First-principles data

CaCu5-type Cu5Y was studied in DFT (r2SCAN) (remark: not checked against measurements), where its ballistic conductance per unit area across the (0001) plane equals 0.981 ×10¹⁵ S/m², its ballistic conductance per unit area across the (10-10) plane equals 0.597 ×10¹⁵ S/m², its ballistic conductance per unit area across the (11-20) plane equals 0.629 ×10¹⁵ S/m², its ballistic conductance per unit area across the (10-11) plane equals 0.889 ×10¹⁵ S/m² and its average Sharvin conductance per unit area over all plane orientations equals 0.782 ×10¹⁵ S/m².
Within r2SCAN+rVV10, the band of the N-H stretch of hydrogen-bonded NH bonded to two Si (the higher in wavenumber of 2 such; one mode per cell) at the reacting site after the step N-H* + SiMe3Cl → N-SiMe2Cl* + CH4 on β-Si3N4(0001) with NH2 and NH coverages of 6.0 and 6.0 nm⁻² (1.5 nm² cell) (remark: not checked against measurements; the product may have lower forms) is found to have a per-cell infrared absorption intensity for light polarized normal to the surface of 18 km/mol.
wurtzite AlN with B on 25% of the cation sites, with the dopants filling adjacent basal planes in turn (stress-free, Al36B12N48 cell) was studied in hybrid DFT (HSE06) (remark: not checked against measurements), where its unit-cell edge length a equals 3.094 angstrom and its unit-cell edge c equals 4.715 angstrom.
Within PBE0-D3(BJ)//ωB97X-D3(BJ), gaseous IrCl(PF3)2 (name: chlorobis(trifluorophosphine)iridium) (remark: not checked against measurements) is found to have a vertical ionization potential of 9.26 eV, an adiabatic ionisation energy of 8.89 eV, a vertical electron affinity of 1.67 eV, an electron affinity (adiabatic) of 2.33 eV and a vertical electron detachment energy of the anion of 3.02 eV.
the gas-phase dissociative electron attachment e⁻ + GeH(NMe2) → Ge(NMe2) + H⁻ was studied in r2SCAN-D4//ωB97X-D3(BJ) (remark: not checked against measurements), where its thermodynamic threshold (T = 0 K) equals 2.19 eV.
Within DFT (r2SCAN), interstitial F in amorphous In-Ga-Zn oxide (In:Ga:Zn = 3:2:1) (charge -1, as a fluoride ion, with F bonded to Zn at 2.09 Å, In at 2.15 Å, In at 2.34 Å) (remark: a learned potential made the glass) is found to have a harmonic wavenumber of the highest localised defect vibration (host immobilised) of 380 cm-1 and a QTAIM charge of that F atom of -0.79 e.
Within HISS, V_O+H+F near the interface of amorphous Al2O3 on amorphous InGaZnO4 (1.2 Å into the amorphous Al2O3 from interface 1) (remark: one site in one model; shallow levels aren't counted; includes a wider rearrangement of the stack) is found to have a thermodynamically stable charge state for all Fermi levels in the gap of amorphous InGaZnO4 of 2 e.
the C interstitial near the SiO2/4H-SiC(11-20) interface (0.9 Å into the amorphous SiO2 from interface 1, bonded to 1 C + 2 Si at charge +2, bonded to 1 C + 2 Si at charge -2, Fermi level at the VBM of 4H-SiC, against graphite) was studied in DFT (r2SCAN) (remark: one site in one model; includes a wider rearrangement of the stack; the defect moves or rebonds away from this site; not checked against measurements), where its formation energy (q = -1) equals 6.00 eV.
Within DD-PBE0 on HSE06 geometries, Cu on Zn's site next to a vacancy of Zn in wurtzite ZnO (P63mc) (charge -2, spin 1/2, about Cs symmetry, nucleus: Zn with 4 O at 1.95 to 1.98 Å, 3.23 Å from the atom with the most spin, mean of 2 alike) is found to have a quadrupole coupling constant of ⁶⁷Zn of 4.20 MHz and a site spin magnetisation (Voronoi-cell integration) of -0.001 electrons.
alpha-zirconium monosilicide (Pnma) (r2SCAN structure, axes b < c < a) was studied in PBEsol + Boltzmann transport with a constant relaxation time (remark: the same calculation in r2SCAN missed its lab check on Hall coefficients for a constant mean free path; a component's sign depends on the scattering that is assumed), where its ordinary Hall effect (OHE) coefficient in a weak a-axis magnetic field at 295 K (negative for electrons) equals -13.3 ×10⁻¹⁰ m³/C, its ordinary Hall coefficient for B ∥ b and ω_cτ ≪ 1 at 295 K (R_H < 0 for electrons) equals -23.9 ×10⁻¹⁰ m³/C, its weak-field ordinary Hall constant at 295 K for a c-axis field (positive if hole-like) equals -10.7 ×10⁻¹⁰ m³/C and its orientationally averaged weak-field ordinary Hall coefficient at 295 K equals -16.0 ×10⁻¹⁰ m³/C.
Within r2SCAN on r2SCAN+rVV10 geometries, a Pca2_1 ZrO2 (111) slab in vacuum (5 cation layers) (polar axis c, with 1 H2O taken up on each face per 46 Å² cell) (remark: not checked against measurements; includes the effect of the field from its faces' net charge; it may have no barrier to the lower form; only metastable) is found to have a surface excess energy per unit area relative to the parent crystal and gaseous H2O at 0 K, averaged over both sides of 0.812 J/m^2 and an energy above the monoclinic bulk (space group P21/c), with H2O referenced to the free molecule at 0 K of 281.8 meV per cation.
Within scalar-relativistic r2SCAN, the Al + Ru system (two neutral atoms in free space) (lowest electronic state found, spin-unrestricted) is found to have a twice the total spin projection (2S_z) at 0.5 Å of 1, a twice the total spin projection (2S_z) at 0.6 Å of 1, a twice the total spin projection (2S_z) at 0.8 Å of 1, a twice the total spin projection (2S_z) at 0.9 Å of 1, a twice the total spin projection (2S_z) at 1 Å of 1 and a twice the total spin projection (2S_z) at 1.1 Å of 1.
Within hybrid DFT (HSE06), As substituting for O in HZO (Cmmm) (on the 4g site with 1 Hf + 2 Zr neighbours at a mean 2.10 Å) (remark: the host's gap may be too narrow; not checked against measurements) is found to have a transition level (3+/1-) above E_v of 3.23 eV and a transition level (3+/1-) below E_c of 2.08 eV.
Within LAK on r2SCAN geometries, an In atom (with a share of the trapped electrons; neighbours O at 2.12, 2.14 and 2.34 Å; nearest metal Zn at 2.82 Å; 1.46 Å from the defect) at an O vacancy (charge 0; the missing O was bonded to 2 In and 2 Zn; nearest metals In at 1.5 Å, Zn at 2.3 Å, In at 2.3 Å, Zn at 3.3 Å and Ga at 3.4 Å) in low-density amorphous InGaZnO4 (5.24 g/cm³) (remark: such values missed their lab check, which had only other elements; a learned potential made the glass) is found to have a ¹¹⁵In NQCC (C_Q) of 397 MHz and a quadrupolar asymmetry parameter η_Q of 0.69.
Within ωB97M-V//ωB97X-D3(BJ), the gas-phase dissociation GeMe2Br2⁻ → GeMe2Br + Br⁻ (remark: not checked against measurements) is found to have a 0 K dissociation energy of 1.27 eV.
CNH2* on Si-terminated PtSi(011) (setting with b < a < c) was studied in rev-vdW-DF2 (remark: the surface itself rearranges), where its net QTAIM charge on the adsorbate equals -1.00 e, its change in work function due to adsorption of one adsorbate per 1.58 nm² equals -0.56 eV and its wavenumber of the stiffest harmonic adsorbate mode equals 3495 cm-1.
the reaction Ru(C6H6)(tmm)(g) + 2 N2H4(g) → Ru(s) + C6H6(g) + 4 HCN(g) + 5 H2(g) (tmm: trimethylenemethane) was studied in r2SCAN+rVV10//rev-vdW-DF2 (remark: this method missed its lab check, putting depositions too far uphill), where its ΔE_rxn (electronic) equals 3.89 eV, its reaction free energy ΔG(T = 200 °C, p_i = 1 bar for each gas) equals -2.10 eV, its reaction free energy ΔG(T = 300 °C, p_i = 1 bar for each gas) equals -3.07 eV and its reaction free energy ΔG(T = 400 °C, p_i = 1 bar for each gas) equals -4.06 eV.
Within r2SCAN+rVV10, triisobutylaluminium adsorbed on amorphous SiO2 with 4.1 OH per nm² (1.45 nm² cell) (remark: one patch of a glass that a learned potential made; the slab has a lower form) is found to have a shortest aluminum–oxygen distance, from the molecule to the surface of 1.99 angstrom and a net charge of the adsorbed molecule by Bader charge analysis of 0.05 e.
The reaction Ga* + F* + Ga(NMe2)3(g) → Ga(NMe2)* + GaF(NMe2)2(g) at a top Ga atom (originally bonded to 3 F and 2 O) on fluorinated β-Ga2O3(010), with 11.6 F per nm² (1.37 nm² cell) was studied in r2SCAN+rVV10 (remark: not checked against measurements; the surface is metastable, as it has a lower form), where its energy change on ligand uptake equals -1.21 eV.
CH3NCHC(CH2)OH on Ni-terminated δ-Ni2Si(100), axes b < a < c was studied in r2SCAN+rVV10//rev-vdW-DF2 (remark: the same calculation in rev-vdW-DF2 missed its lab check on binding energies), where its adsorption Gibbs free energy ΔG_ads(T, p) at T = 200 °C and p = 10 Pa, harmonic approximation equals -0.99 eV, its adsorption Gibbs free energy ΔG_ads(T, p) at T = 300 °C and p = 10 Pa, harmonic approximation equals -0.70 eV and its adsorption Gibbs free energy ΔG_ads(T, p) at T = 400 °C and p = 10 Pa, harmonic approximation equals -0.42 eV.
Within harmonic transition-state theory on r2SCAN+rVV10//rev-vdW-DF2, the reaction Rh(C2H4)2(Cp)* → Rh(cyclo[CCHCHCHCH])(C2H4)2* + H* on Rh(111) precovered with 10.2 O per nm² (1.57 nm² cell) (remark: the same calculation in rev-vdW-DF2 missed its lab check on clean surfaces' barriers; includes a transfer of charge that depends on the cell, and is probably overstated; the slab's lower magnetic state isn't used; may be too fast, as any rise to the separated fragments isn't counted) is found to have a log10 of the forward rate coefficient in s⁻¹ at 200 °C of 10.0, a log10 of the forward rate coefficient in s⁻¹ at 300 °C of 10.5 and a log10 of the forward rate coefficient in s⁻¹ at 400 °C of 10.8.
Within DFT (r2SCAN), H interstitial migration in platinum dialuminide (Fm-3m) (remark: not checked against measurements) is found to have a migration barrier for 3D diffusion without ZPE correction of 0.23 eV.
Within ωB97X-D3(BJ), the homogeneous gas reaction SiCl(CH3)3 + SiH3 → Si(CH3)3 + SiH3Cl (abstraction route) is found to have an entropy of activation at 298 K and 1 bar (doublet pathway, from separated reactants) of -143.7 J/(mol K) and a ZPE contribution to ΔH‡ relative to the separated reactants on the doublet surface of 9.3 kJ/mol.
Within ωB97M-V//ωB97X-D3(BJ), the gas-phase dissociation SiH2(NHMe2)⁺ → SiH(NHMe2)⁺ + H (remark: not checked against measurements) is found to have a 0 K dissociation energy of 2.48 eV.